DFT results

[transition-state theory on rev-vdW-DF2//r²SCAN+rVV10] W(110) (clean surface), reaction WCl5 → WCl4* + Cl* at a full inhibitor layer of bis(dimethylamino)dimethylsilane (bound by SiMe2(NMe2)2 → SiC4H12N* + C2H6N*; 1.3 per nm²), 1.48 nm² periodic slab, gas held at 10 Pa (remark: not checked against measurements; from a constrained structure, not a true saddle; the rate leaves out the wait in a deeper state, so may be far too fast; the top may be a constrained point on the way into the layer; with estimated vibrations): log10(k_rev/s⁻¹) at 400 °C = -5.8, decadic logarithm of the reaction probability per incident molecule at 400 °C = 0.0
[transition-state theory on rev-vdW-DF2//r²SCAN+rVV10] Ru(0001) (clean surface), reaction HfCp(NMe2)3 → C11H22HfN3* + H* (by C-H scission; HfCp(NMe2)3 = (cyclopentadienyl)tris(dimethylamido)hafnium) at a full inhibitor layer of ethanol (bound by EtOH → C2H5O* + ½ H2; 5.7 per nm²), 1.57 nm² periodic slab, gas held at 10 Pa (remark: not checked against measurements; a product has no bond to the surface, and might desorb; an unconfirmed saddle; the inhibitors move aside, over an unknown barrier; with estimated vibrations): log10(k_rev/s⁻¹) at 250 °C = 10.9
[transition-state theory on rev-vdW-DF2//r²SCAN+rVV10] clean TiN (100) facet, reaction MoO2Cl2 → MoO2Cl* + Cl* at a full inhibitor layer of pivalic acid (bound by tBuCOOH → C5H9O2* + ½ H2; 3.9 per nm²), 1.78 nm² periodic slab, gas held at 10 Pa (remark: not checked against measurements; a product has no bond to the surface, and might desorb; its electronic state is in doubt; the reference layer relaxed to a lower form; with estimated vibrations): log10(k_rev/s⁻¹) at 400 °C = 7.6
[transition-state theory on rev-vdW-DF2//r²SCAN+rVV10] a-HfO₂ with an OH site density of 6.7 sites/nm², reaction O-H* + Hf(OtBu)4 → O-Hf(OtBu)3* + tBuOH (Hf(OtBu)4 = tetrakis(tert-butoxo)hafnium) at a full inhibitor layer of (dimethylamino)trimethylsilane (bound by SiMe3(NMe2) + H* → SiC3H9* + C2H7N; 2.5 per nm²), less one molecule per cell,, 1.19 nm² periodic slab, gas held at 10 Pa (remark: not checked against measurements; one patch of a glass that a learned potential made; with estimated vibrations): log10(k_rev/s⁻¹) at 250 °C = 12.3, decadic logarithm of the reaction probability per incident molecule at 250 °C = -16.4
[transition-state theory on r²SCAN+rVV10] Mo(110) (clean surface), reaction C2H3O* → CH3* + CO* at a full inhibitor layer of acetic acid (bound by AcOH → C2H3O* + O* + ½ H2; 3.9 per nm²), 1.54 nm² periodic slab model (remark: this method missed its lab check on layers' densities and losses; the products may lie far above their lowest places): log10(k_rev/s⁻¹) at 250 °C = 9.7
[transition-state theory on r²SCAN+rVV10] amorphous Al2O3 with 7.2 OH per nm², reaction OH* + pyrrole → NC4H4* + H2O, 1.11 nm² cell, gas at 10 Pa (remark: this method missed its lab check on sticking probabilities; one patch of a glass that a learned potential made; other bonds change too; the slab has a lower form): log10(k_rev/s⁻¹) at 250 °C = 12.2, decadic logarithm of the reaction probability per incident molecule at 250 °C = -10.8